Computed values

We ran DFT (PBEsol) on B₂Si₃GeP₂ (space group C2, No. 5) and found that its bulk modulus is 119 GPa.